DFT results

formula	case	theory	remark	relaxation energy E_rel (electron capture, initial charge 0) [eV]
zinc-blende Ge0.5Si0.5	Nb_Ge	DD-RSH-CAM	a charge may not be stable; unreliable, as a larger cell changes the relaxation energy greatly	0.16